## AgZn₂GaS₄ in I-42m, no. 121
PET-MAD-S 1.6 (machine-learned potential) results
second-order elastic constant C44: 35.13 GPa
Poisson's ratio (Voigt–Reuss–Hill average): 0.336
aggregate compressional wave velocity V_P: 4.839 km/s
shear sound speed (polycrystalline): 2.407 km/s
elastic Debye temperature θ_D: 293.7 K

## LiPtPd₂ in Cmmm, no. 65
PET-OMAD-S (machine-learned potential) results
second-order elastic constant C44: 105.3 GPa
Poisson's ratio (Voigt–Reuss–Hill average): 0.318
aggregate compressional wave velocity V_P: 4.547 km/s
shear sound speed (polycrystalline): 2.349 km/s
elastic Debye temperature θ_D: 325.8 K

## SrMgAg₅ in I-4m2, no. 119
MACE-MPA-0 (machine-learned potential) results
second-order elastic constant C44: 16.25 GPa
Poisson's ratio (Voigt–Reuss–Hill average): 0.317
aggregate compressional wave velocity V_P: 3.367 km/s
shear sound speed (polycrystalline): 1.744 km/s
elastic Debye temperature θ_D: 209.0 K

## BaFeTeO₆ in P312, no. 149
DFT-PBEsol results
remark: doubtful
second-order elastic constant C44: 35.50 GPa
Poisson's ratio (Voigt–Reuss–Hill average): 0.313
aggregate compressional wave velocity V_P: 5.428 km/s
shear sound speed (polycrystalline): 2.831 km/s
elastic Debye temperature θ_D: 388.4 K

## Cs₂ThI₆ in P-3m1, no. 164
PET-MAD-S 1.6+D3(BJ) (machine-learned potential) results
second-order elastic constant C44: 1.35 GPa
Poisson's ratio (Voigt–Reuss–Hill average): 0.343

## CaHgBr₂ in R-3m, no. 166
PET-OMat-S (machine-learned potential) results
remark: doubtful: it relaxed to a cell whose proportions differ from the given one's by over 8%
second-order elastic constant C44: 0.61 GPa
Poisson's ratio (Voigt–Reuss–Hill average): 0.258
aggregate compressional wave velocity V_P: 1.459 km/s
shear sound speed (polycrystalline): 0.833 km/s
elastic Debye temperature θ_D: 79.54 K

## Cs₃Ag₃P₂ in R-3m, no. 166
hybrid DFT (HSE06) results
second-order elastic constant C44: 8.38 GPa
Poisson's ratio (Voigt–Reuss–Hill average): 0.341
aggregate compressional wave velocity V_P: 2.448 km/s
shear sound speed (polycrystalline): 1.203 km/s
elastic Debye temperature θ_D: 126.0 K

## Y3Sb2Te in P-3m1
PET-OMat-S (machine-learned potential) results
second-order elastic constant C44: 47.28 GPa
Poisson's ratio (Voigt–Reuss–Hill average): 0.275
aggregate compressional wave velocity V_P: 4.158 km/s
shear sound speed (polycrystalline): 2.318 km/s
elastic Debye temperature θ_D: 247.9 K

## Ti4ZnN3 in P63/mmc
PET-OMat-S (machine-learned potential) results
second-order elastic constant C44: 87.31 GPa
Poisson's ratio (Voigt–Reuss–Hill average): 0.256

## Pd₃Ni₄ in R3m, no. 160
MEAM (force field) results
second-order elastic constant C44: 55.93 GPa
Poisson's ratio (Voigt–Reuss–Hill average): 0.342
aggregate compressional wave velocity V_P: 5.198 km/s
shear sound speed (polycrystalline): 2.550 km/s
elastic Debye temperature θ_D: 364.0 K

## GaGe2Bi in I-42d
PET-OMat-S (machine-learned potential) results
second-order elastic constant C44: 31.78 GPa
Poisson's ratio (Voigt–Reuss–Hill average): 0.252
aggregate compressional wave velocity V_P: 3.471 km/s
shear sound speed (polycrystalline): 2.000 km/s
elastic Debye temperature θ_D: 215.7 K

## ZrAg₂In in Fm-3m, no. 225
DFT-PBEsol results
second-order elastic constant C44: 69.32 GPa
Poisson's ratio (Voigt–Reuss–Hill average): 0.382

## Y4Sc3 in I4/mmm
PET-OMAD-S (machine-learned potential) results
second-order elastic constant C44: 30.74 GPa
Poisson's ratio (Voigt–Reuss–Hill average): 0.268
aggregate compressional wave velocity V_P: 4.102 km/s
shear sound speed (polycrystalline): 2.311 km/s
elastic Debye temperature θ_D: 253.3 K

## Sc4Cu3AgO8 in R-3m
MACE-MPA-0 (machine-learned potential) results
second-order elastic constant C44: 15.50 GPa
highest Gamma-point phonon wavenumber of the calculated cell: 626.6 1/cm
ScCuO₂–ScAgO₂ mixing energy (R-3m endmembers as reference): 17.03 meV atom⁻¹
Poisson's ratio (Voigt–Reuss–Hill average): 0.364

## CdHg₄SSe₄ in I-4m2, no. 119
DFT-PBEsol results
second-order elastic constant C44: 21.88 GPa
Poisson's ratio (Voigt–Reuss–Hill average): 0.374
aggregate compressional wave velocity V_P: 3.113 km/s
shear sound speed (polycrystalline): 1.397 km/s
elastic Debye temperature θ_D: 154.5 K

## TaWS₂Te₂ in P-6m2, no. 187
HSE06+D3(BJ) results
second-order elastic constant C44: 28.94 GPa
Poisson's ratio (Voigt–Reuss–Hill average): 0.256

## AgAl₈ in I4/mmm, no. 139
PET-OMAD-S (machine-learned potential) results
second-order elastic constant C44: 38.75 GPa
Poisson's ratio (Voigt–Reuss–Hill average): 0.311
aggregate compressional wave velocity V_P: 5.970 km/s
shear sound speed (polycrystalline): 3.129 km/s
elastic Debye temperature θ_D: 411.1 K

## WRu₂Ga in P4/mmm, no. 123
PET-OMAD-S (machine-learned potential) results
second-order elastic constant C44: 148.9 GPa
Poisson's ratio (Voigt–Reuss–Hill average): 0.327
aggregate compressional wave velocity V_P: 5.456 km/s
shear sound speed (polycrystalline): 2.764 km/s
elastic Debye temperature θ_D: 383.6 K

## CaHf₃N₄ in P6₃/mmc, no. 194
SevenNet-l3i5 (machine-learned potential) results
second-order elastic constant C44: 85.56 GPa
Poisson's ratio (Voigt–Reuss–Hill average): 0.294

## SrMgHfPt₂ in I-4m2, no. 119
PET-OMAD-S (machine-learned potential) results
second-order elastic constant C44: 28.47 GPa
Poisson's ratio (Voigt–Reuss–Hill average): 0.348
aggregate compressional wave velocity V_P: 3.592 km/s
shear sound speed (polycrystalline): 1.736 km/s
elastic Debye temperature θ_D: 207.5 K

## Si₅C₃ in I-42m, no. 121
PET-OMAD-S+D3(BJ) (machine-learned potential) results
second-order elastic constant C44: 157.5 GPa
Poisson's ratio (Voigt–Reuss–Hill average): 0.214
empirically predicted hardness H_V: 18.25 GPa
aggregate compressional wave velocity V_P: 10.49 km/s
shear sound speed (polycrystalline): 6.327 km/s
elastic Debye temperature θ_D: 906.5 K

## MgYAg2 in P4/mmm
MACE-MPA-0 (machine-learned potential) results
second-order elastic constant C44: 28.61 GPa
Poisson's ratio (Voigt–Reuss–Hill average): 0.306
aggregate compressional wave velocity V_P: 3.620 km/s
shear sound speed (polycrystalline): 1.915 km/s
elastic Debye temperature θ_D: 229.5 K

## AlFeNi2C in P4/mmm
DFT (r2SCAN) results
remark: doubtful
second-order elastic constant C44: 71.56 GPa
Poisson's ratio (Voigt–Reuss–Hill average): 0.296
aggregate compressional wave velocity V_P: 6.972 km/s
shear sound speed (polycrystalline): 3.753 km/s
elastic Debye temperature θ_D: 568.0 K

## LaYO₃ in P-6m2, no. 187
DFT-PBEsol results
second-order elastic constant C44: 29.70 GPa
Poisson's ratio (Voigt–Reuss–Hill average): 0.343
aggregate compressional wave velocity V_P: 5.879 km/s
shear sound speed (polycrystalline): 2.874 km/s
elastic Debye temperature θ_D: 352.8 K